| Crystal | Space group | Theory | Remark | Energy relative to the composition-weighted average of Ba3SrTaNbO9 and Ca3SrTaNbO9 in their P3m1 forms [meV atom⁻¹] |
|---|---|---|---|---|
| NbTaSrCa2BaO9 | P3m1, no. 156 | AM05 | doubtful: the cell and its end members may not have kept one structure | 3.625 |
| Ba2CaSrTaNbO9 | P3m1 | N12 | doubtful: it includes the strain energy of another functional's geometry | 18.33 |